First-principles data

indium zinc oxide (amorphous, 1 In per 3 Zn), In atom (bonded to 5 O; 3.69 Å from the defect) (the higher in coupling of 2 such) at an O vacancy holding one H (charge -1; as H on metal; the missing O was bonded to 1 In and 3 Zn; nearest metals Zn at 1.5 Å, Zn at 1.7 Å, Zn at 1.8 Å, Zn at 2.6 Å and Zn at 2.9 Å); r²SCAN (remark: such values missed their lab check, which had only other elements; a learned potential made the glass; metals trap two of the electrons, and in HSE06 such forms are almost never as stable as charge +1); QCC C_Q for In-115 276 MHz; EFG tensor asymmetry 0.47
low-density amorphous structure of InGaZnO$_{4}$ at 5.53 grams per cubic centimetre, O atom (neighbours Ga at 1.85 Å (which has 4 O), Zn at 1.86 Å (2 O), Ga at 1.87 Å (4 O); 3.16 Å from the defect) at an O vacancy (charge +1; the missing O was bonded to 2 Ga and 2 Zn; nearest metals Zn at 1.8 Å, Ga at 2.1 Å, Ga at 2.4 Å, Zn at 2.6 Å and Ga at 3.1 Å); LAK on r²SCAN geometries (remark: a learned potential made the glass; this form is never the stable one in HSE06); N$_{s}$↑ − N$_{s}$↓ in the atom's PAW sphere 0.008 electrons; p spin population ρ$_{p}$ inside the atom's PAW sphere 0.095 electrons
clean (2×2)-reconstructed AlN(0001) with aluminum adatoms, reaction N2H4(g) → N2H3* + H* (dissociative adsorption; N2H3 goes to the Al rest atom and H to the Al adatom) at an adatom and the nearest rest atom (bare Al and bare Al), surface supercell of 1.00 nm²; r²SCAN+rVV10; change in activation energy on including ZPE, with the adsorbed state as the initial state -0.22 eV; ZPE contribution to the saddle-point energy relative to the separated reactants -0.14 eV; change in zero-point energy on adsorption, before reaction 0.08 eV; zero-point energy correction to the reaction energy from the separated reactants to the product -0.02 eV
loss of one hydrogen atom from CH$_{3}$* to give CH$_{2}$* + H* on Mo(110) precovered with CH$_{3}$ at 5.3 per nm², A = 1.12 nm²; harmonic transition-state theory on optB88-vdW//rev-vdW-DF2 (remark: the same calculation in rev-vdW-DF2 missed its lab check on clean surfaces' barriers; the layer rearranges into a higher form than its reference, and a lower one may exist); 300 °C reverse rate constant per site at unit coverages, log10(k/s⁻¹) 4.3
amorphous In-Ga-Zn oxide (In:Ga:Zn = 5:1:6), O atom (bonded to 1 In and 3 Zn; 3.56 Å from the defect) at an O vacancy holding two H (charge 0; as two H on metals; the missing O was bonded to 2 In and 1 Ga; nearest metals Ga at 1.8 Å, In at 2.1 Å, Zn at 3.0 Å, In at 3.2 Å and Zn at 3.4 Å); r²SCAN (remark: not checked against measurements; a learned potential made the glass; includes a lasting rearrangement of the glass; with the core hole its sign may differ); initial-state chemical shift of the O 1s binding energy from its mean in the defect-free film 0.11 eV; O 1s BE shift (initial state only, same atom, defective minus pristine) 0.04 eV
a-SiO$_{2}$ with a surface OH coverage of 4.1 per nm², reaction O-H* + Hf(NMe2)4 → O-Hf(NMe2)3* + HNMe2 (Hf(NMe2)4 = tetrakis(dimethylamido)hafnium) at a full inhibitor layer of tris(dimethylamino)(methyl)silane (bound by SiMe(NMe2)3 + H* → SiC5H15N2* + C2H7N; 1.4 per nm²), less one molecule per cell,, supercell area of 1.45 nm²; HSE06-D3(BJ)//r²SCAN+rVV10 (remark: not checked against measurements; one patch of a glass that a learned potential made; other bonds change too; the slab has a lower form); reaction energy from the separated reactants to the adsorbed products -3.01 eV; E(separated products) − E(separated reactants) -2.34 eV
bare Si(100) in the p(2×2) buckled-dimer reconstruction, reacted AlMe2Cl (split into CH3AlCl (on Si) and CH3 (on Si)), at a coverage of 0.85/nm²; r²SCAN on r²SCAN+rVV10 geometries (remark: other products may be lower); adsorbate-induced VL shift vs. the surface before adsorption 0.32 eV
CH2CCHCC adsorbed on Sc/Si-terminated ScSi(010) (axes c < a < b); r²SCAN+rVV10//rev-vdW-DF2 (remark: the same calculation in rev-vdW-DF2 missed its lab check); formation energy with CH$_{4}$(g) and H$_{2}$(g) as reference states 7.43 eV